Computed values

orthorhombic silicon ditelluride in Ibam, +0.75% biaxial strain in the (001) plane by r²SCAN+D3(BJ) → longest center-to-vertex distance in the Si coordination polyhedron 2.522 Å, out-of-plane strain ε<sub>⊥</sub> for the (001) orientation -0.014 %
monoclinic TaAu<sub>5</sub> in C2/m, at 12 GPa by DFT-PBEsol → volume 16.2 Å^3/atom
cubic NbMn<sub>4</sub>In in F-43m by DFT-PBEsol → bulk elastic modulus 220 GPa
orthorhombic strontium pyrotantalate in Cmcm, +3.38% shear strain between [100] and [001] by DFT-PBEsol → elastic strain energy 4.923 meV per atom, shear stress τ 3.361 GPa
tetragonal BaLa<sub>2</sub>ZnSe<sub>5</sub> in I4/mcm by DFT-PBEsol → volume 26.2 Å^3/atom
rhombohedral KTlPb<sub>2</sub>Cl<sub>6</sub> in R3, +1% biaxial strain in the (10-10) plane by PET-MAD-S 1.6 (machine-learned potential) → volume 33.8 Å^3/atom
rhombohedral BeCd<sub>4</sub>S<sub>2</sub>Te<sub>3</sub> in R3m by DFT-PBEsol → volume 27.8 Å^3/atom
hexagonal Sc<sub>3</sub>Ru<sub>3</sub>Ge<sub>2</sub>Si in P-62m by PBEsol+DMFT → highest long-lived on-site d-electron moment in the paramagnetic (PM) phase 0.079 μ_B, max. d-shell μ<sub>inst</sub> 1.447 μ_B, m*/m<sub>band</sub> 1.095